Simulation summary

Crystal  System  Method  Mean Cl–Hf anchoring bond length, pre-kick [angstrom]  pre-kick Bader charge of the kicked Cl [e]  Average QTAIM charge of the Hf atoms directly bonded to it before the impulse [e]
initially bare monoclinic HfO2(-111), then modified (added HCl: 0.8 per nm²)  recoil ejection of Cl from the surface, kick along the outward normal to the Cl atom, which has 3 Cl-Hf bonds to the surface and is outermost, 1.31 nm² cell at 0 K  r²SCAN  3.08  -0.73  2.62